Task: estimate the r2SCAN result for InAlO3 [P6_3/mmc].
Answer: density 5.80 g/cm³, energy above competing phases 32 meV/atom and cohesive energy 5.45 eV/atom

Q: What does r2SCAN+rVV10 give for epsilon-ZrH2 [I4/mmm]?
A: The density is 5.67 g/cm³, the energy above competing phases is -59 meV/atom, the cohesive energy is 4.21 eV/atom and the states at Fermi level is 0.18 per eV per atom.
Measurements on it find a density of 5.6 g/cm³ (298 K) and a cohesive energy of 4.19 eV per atom.

Q: What does r2SCAN give for AgMgVO4 [Pnma]?
A: The density is 4.90 g/cm³, the energy above competing phases is 11 meV/atom and the cohesive energy is 5.17 eV/atom.

Q: What does r2SCAN+rVV10 give for chalcopyrite cadmium germanium diphosphide?
A: The density is 4.62 g/cm³, the energy above competing phases is -24 meV/atom and the cohesive energy is 3.28 eV/atom.
In experiments on it, the density is 4.48 g/cm³ (chalcopyrite).

Q: What does r2SCAN give for LaMgAlS4 [Ama2]?
A: The density is 3.29 g/cm³ and the cohesive energy is 4.83 eV/atom.

Q: What does r2SCAN+rVV10 give for Na5TeCl3 [Cm]?
A: The density is 2.38 g/cm³ and the cohesive energy is 3.01 eV/atom.

Task: estimate the r2SCAN result for platinum monoboride [Cmcm].
Answer: density 15.82 g/cm³, energy above competing phases 326 meV/atom, cohesive energy 5.82 eV/atom and states at Fermi level 0.33 per eV per atom
As measured, PtB (P63/mmc) has a density of 17.253 g/cm³ (X-ray).

Q: What does r2SCAN+rVV10 give for Cu4TiS4 [P-43m]?
A: The density is 4.68 g/cm³, the energy above competing phases is 8 meV/atom and the cohesive energy is 4.46 eV/atom.

Task: estimate the r2SCAN result for Mg2Zr3 [P-3m1].
Answer: density 4.61 g/cm³, energy above competing phases 64 meV/atom, cohesive energy 4.05 eV/atom and states at Fermi level 0.93 per eV per atom

Q: What does r2SCAN give for Th2SbO2 [I4/mmm]?
A: The density is 9.90 g/cm³, the energy above competing phases is 17 meV/atom, the cohesive energy is 6.96 eV/atom and the states at Fermi level is 0.07 per eV per atom.

Q: What does r2SCAN give for Li3Mg2SbTe2 [I-4m2]?
A: The density is 3.49 g/cm³, the energy above competing phases is 14 meV/atom and the cohesive energy is 2.87 eV/atom.

Task: estimate the r2SCAN+rVV10 result for K2ZrBr2Cl4 [P4/mnc].
Answer: density 3.03 g/cm³, energy above competing phases 1 meV/atom and cohesive energy 3.93 eV/atom

Q: What does r2SCAN give for K3Na3La4O9 [R3m]?
A: The density is 4.43 g/cm³, the energy above competing phases is 43 meV/atom and the cohesive energy is 5.07 eV/atom.

Q: What does r2SCAN give for ScZrF7 [P1]?
A: The density is 3.76 g/cm³ and the cohesive energy is 5.87 eV/atom.

Task: estimate the LDA result for Ti2Mo5S13 [R3].
Answer: density 4.99 g/cm³ and states at Fermi level 0.18 per eV per atom

Q: What does r2SCAN give for RbBaH3 [P4/nmm]?
A: The density is 3.46 g/cm³, the energy above competing phases is 37 meV/atom and the cohesive energy is 2.41 eV/atom.

Q: What does r2SCAN give for Ca2CuN2 [I4/mmm]?
A: The density is 3.70 g/cm³, the energy above competing phases is 29 meV/atom, the cohesive energy is 4.23 eV/atom and the states at Fermi level is 0.52 per eV per atom.

Task: estimate the r2SCAN+rVV10 result for LiGaSnO4 [P4122].
Answer: density 5.57 g/cm³, energy above competing phases 35 meV/atom and cohesive energy 4.88 eV/atom

Task: estimate the r2SCAN+rVV10 result for cubic potassium hexachlorohafnate(IV).
Answer: density 3.22 g/cm³, energy above competing phases 9 meV/atom and cohesive energy 4.14 eV/atom

Task: estimate the r2SCAN result for RhPdAl2 [Fm-3m].
Answer: density 7.96 g/cm³, energy above competing phases 72 meV/atom, cohesive energy 5.16 eV/atom and states at Fermi level 0.52 per eV per atom

Q: What does r2SCAN give for CuAl2-type Ta2Ni [I4/mcm]?
A: The density is 15.06 g/cm³, the energy above competing phases is -60 meV/atom, the cohesive energy is 7.11 eV/atom and the states at Fermi level is 0.85 per eV per atom.

Task: estimate the r2SCAN+rVV10 result for titanyl fluoride [C2].
Answer: density 3.42 g/cm³ and cohesive energy 5.96 eV/atom
Measurements on TiOF2 (cubic, Pm-3m) find a density of 3.09 g/cm³ (X-ray diffraction).

Task: estimate the vdW-DF3-opt2 result for Ba2AuI2 [R-3m].
Answer: density 5.44 g/cm³, energy above competing phases 188 meV/atom and states at Fermi level 0.71 per eV per atom

Task: estimate the r2SCAN result for PaAl4 [Imma].
Answer: density 5.96 g/cm³, energy above competing phases -1 meV/atom, cohesive energy 4.37 eV/atom and states at Fermi level 0.93 per eV per atom

Task: estimate the r2SCAN result for sodium aluminum tetrafluoride [Cmcm].
Answer: density 2.98 g/cm³, energy above competing phases 10 meV/atom and cohesive energy 4.97 eV/atom

Q: What does r2SCAN+rVV10 give for LiAcTe2 [P3m1]?
A: The density is 5.49 g/cm³, the energy above competing phases is 76 meV/atom and the cohesive energy is 4.17 eV/atom.

Q: What does r2SCAN give for UIr2Si2 [I4/mmm] (no spin)?
A: The density is 14.05 g/cm³, the cohesive energy is 6.64 eV/atom and the states at Fermi level is 1.061 per eV per atom.

Task: estimate the r2SCAN+rVV10 result for KAg2TaS4 [I-42m].
Answer: density 5.32 g/cm³, energy above competing phases 46 meV/atom and cohesive energy 4.31 eV/atom

Task: estimate the PBE result for La2Si [I4/mcm].
Answer: density 5.65 g/cm³, energy above competing phases 103 meV/atom, cohesive energy 4.77 eV/atom and states at Fermi level 1.34 per eV per atom

Task: estimate the r2SCAN result for perovskite sodium magnesium hydride.
Answer: density 1.52 g/cm³, energy above competing phases -16 meV/atom and cohesive energy 2.26 eV/atom

Q: What does r2SCAN+rVV10 give for La2Pt2H [Amm2]?
A: The density is 10.87 g/cm³, the cohesive energy is 5.63 eV/atom and the states at Fermi level is 0.57 per eV per atom.

Task: estimate the r2SCAN result for SmOsIrP2 [P4/nmm].
Answer: density 12.07 g/cm³ and states at Fermi level 0.355 per eV per atom